Computed values

* V4O7 (tetravanadium heptoxide) [P-1]: HSEsol energy of formation -2.72 eV per atom [lab value: formation enthalpy -635 kcal/mol (298 K)]
* CuCr2Te4 [Fd-3m]: DFT-r2SCAN energy of formation -0.40 eV per atom
* Pr2NI [P63/mmc]: DFT-r2SCAN energy of formation -1.41 eV per atom
* Y4C2F [Imma]: DFT-HSE06 energy of formation -1.11 eV per atom
* La4GeTe3 [Cmmm]: DFT-r2SCAN energy of formation -1.71 eV per atom
* Ta3Zn2N [P4132]: DFT-r2SCAN energy of formation -0.62 eV per atom
* BaZn2O3 [Immm]: DFT-r2SCAN energy of formation -2.00 eV per atom
* LaMgSi2 [I41/amd]: r2SCAN+rVV10 energy of formation -0.64 eV per atom
* ε-bismuth oxide [Pccn]: DFT-r2SCAN energy of formation -1.28 eV per atom [lab value: Bi2O3 (monoclinic, P21/c): formation enthalpy -574 kJ/mol (298 K)]
* wurtzite cadmium sulfide [P63mc]: DFT-r2SCAN energy of formation -0.81 eV per atom [lab value: formation enthalpy -161.9 kJ/mol (hexagonal)]
* Li2C6N9H2Cl [P1]: r2SCAN+rVV10 energy of formation -0.34 eV per atom
* beta-lithium orthovanadate: DFT-r2SCAN energy of formation -2.55 eV per atom
* Ti2MoIn [Fm-3m]: DFT-r2SCAN energy of formation -0.20 eV per atom
* RuIn3 [P42/mnm]: DFT-r2SCAN energy of formation -0.24 eV per atom
* Ti2Sn [P63/mmc]: rev-vdW-DF2 energy of formation -0.35 eV per atom
* CuMnGaS3 [Cm]: DFT-r2SCAN energy of formation -0.82 eV per atom
* MgZn3O4 [Cm]: DFT-r2SCAN energy of formation -1.95 eV per atom
* Hf4AlP [P4/mcc]: DFT-r2SCAN energy of formation -0.71 eV per atom
* NaLaMgWO6 [C2/m]: DFT-r2SCAN energy of formation -2.91 eV per atom
* ilmenite-type CuVO3 [R-3]: DFT-r2SCAN energy of formation -1.92 eV per atom
* ZrMoSi [Pnma]: DFT-r2SCAN energy of formation -0.76 eV per atom
* V3Mo [Fm-3m]: DFT-r2SCAN energy of formation -0.07 eV per atom
* lammerite (copper(II) arsenate): r2SCAN+U energy of formation -1.18 eV per atom [lab value: formation enthalpy -1522.6 kJ/mol (298 K)]
* gamma-triphosphorus pentanitride [Imm2]: DFT-r2SCAN energy of formation -0.33 eV per atom [lab value: P3N5 (phase not stated): formation enthalpy -71.4 kcal/mol (298 K)]